Computed values

Task: estimate the DFT-LDA result for α-GeSe in No. 62 (remark: doubtful).
Answer: direction-averaged hole mass mh (harmonic mean) 0.565 m_e

Q: What does TPSS give for Sn5Ge in No. 8 (biaxial ε∥ = +3.6%, (010) plane)?
A: The calculated electronic band gap is 0.00 eV.

Task: estimate the MACE-MPA-0 (machine-learned potential) result for TiSiO4 in Pmc21 (remark: without LO-TO splitting).
Answer: highest Γ-point phonon frequency 1068 cm-1

Task: estimate the MACE-MPA-0 (machine-learned potential) result for InSn in No. 123.
Answer: energy relative to the C2/m ordering -1.352 meV atom⁻¹

Q: What does DFT-LDA give for AlGa2InAs4 in No. 8 (remark: doubtful: the gap is so narrow that the bands may be crossed or inverted)?
A: The calculated electronic band gap is 0.05 eV.

Task: estimate the PBE0@PBE result for Al2LuLaO6 in No. 164 (at p = 9 GPa).
Answer: calculated electronic band gap 6.36 eV

Q: What does MACE-MPA-0 (machine-learned potential) give for Al3GaTi4 in No. 47 (biaxial ε∥ = +0.5%, (010) plane)?
A: The strain energy per atom is 0.602 meV atom⁻¹ and the mean in-plane normal stress in the tension-positive convention is 1.220 GPa.

Q: What does SevenNet-l3i5 (machine-learned potential) give for CoAl3 in Pm-3m (+2.4% uniaxial strain along [111])?
A: The strain energy per atom is 3.073 meV atom⁻¹ and the stress along the uniaxial loading direction (positive for tension) is 3.001 GPa.

Task: estimate the PET-MAD-S 1.6 (machine-learned potential) result for BiPb in No. 187.
Answer: formation enthalpy 0.11 eV per atom

Task: estimate the WC result for Ca in No. 225 (at p = 8 GPa).
Answer: average DOS within approximately ±0.2 eV of the Fermi level 0.793 states/eV per atom, Fermi velocity averaged over the Fermi surface 2.518 10⁵ m/s, Hill-averaged shear modulus GH 11.84 GPa, VRH-averaged elastic modulus E 32.36 GPa, elastic stiffness coefficient c11 45.75 GPa and elastic stiffness coefficient c12 38.01 GPa
In experiments on Ca (α (A1), Fm-3m) at ambient pressure, the shear modulus is 7.9 GPa (298 K). In experiments on Ca (α (Cu type, fcc), Fm-3m) at ambient pressure, the Young's modulus is 19.6 GPa (348 K).

Task: estimate the DFT-LDA result for CdI2-type SnSe2 (+1.8% shear, axes [1-100] and [0001]).
Answer: lowest ω_opt(Γ) (< 0 if imaginary) 129.8 cm-1

Q: What does r2SCAN meta-GGA give for TiTaNbO6 in C2/m?
A: The average DOS within approximately ±0.4 eV of the Fermi level is 0.264 states/eV per atom.

Q: What does r2SCAN+D3(BJ) give for SnZnO2 in No. 74 (at p = 6 GPa)?
A: The calculated electronic band gap is 1.26 eV.

Q: What does HSE06@PBE give for CdZnS2 in P3m1 (+3% biaxial strain in the (11-20) plane)?
A: The calculated lowest direct bandgap is 2.055 eV.

Q: What does r2SCAN meta-GGA give for Cs3La3Si2Cl4 in Cc?
A: The formation enthalpy is -1.45 eV per atom.

Q: What does DFT (PBEsol) give for orthorhombic PtSi (+2.4% shear, axes [100] and [001])?
A: The average DOS within approximately ±0.2 eV of the Fermi level is 0.226 states/eV per atom, the strain energy per atom is 2.563 meV atom⁻¹ and the tangential stress is 2.345 GPa.